rhombohedral HfFe₂SrO₆ [R32, rhombohedral] | r²SCAN | magnetic moment per atom: 1.00 μB per atom
GeCo [Pm-3m], spins alternating (001) planes | PBEsol | magnetic moment per atom: 0.00 μB per atom
rhombohedral Ga₃CeB₃ [R3m, rhombohedral] | PBEsol | magnetic moment per atom: 0.16 μB per atom
kappa-AlFe₃C [Pm3̄m, cubic], uniaxial [001] strain of +1.5% | PBEsol | magnetic moment per atom: 0.59 μB per atom
tetragonal Au₂MnLa [P4/mmm, tetragonal], under biaxial strain of -1% in the (001) plane | PBEsol | magnetic moment per atom: 1.04 μB per atom
T′-CuNd₂O₄ | PBE | magnetic moment per atom: 0.80 μB per atom
tetragonal AgCr₃N [P4̄m2, tetragonal] | rVV10 | magnetic moment per atom: 0.00 μB per atom
rhombohedral FeBiO₃ [R3m, rhombohedral] | vdW-DF-C09 | magnetic moment per atom: 0.64 μB per atom [expt.: FeBiO3 (perovskite): saturation moment per atom = 0.01 μB (in a saturating field, 5 K, weak ferromagnetism of canted antiferromagnet, epitaxial film, SQUID magnetometry)]
rhombohedral Fe₂BiMnO₆ [R3, rhombohedral], 3 GPa | PBE | magnetic moment per atom: 0.34 μB per atom
Sr2CuCrO4 [P4/mmm] | revPBE (remark: not the ground state) | magnetic moment per atom: 0.47 μB per atom
CuRuRhNi [F-43m], on the lattice of CuRuCoNi | PBEsol | magnetic moment per atom: 0.00 μB per atom
rhombohedral MnBr₂ [R3̄m, rhombohedral] | LDA (VWN) (remark: not the ground state) | magnetic moment per atom: 1.67 μB per atom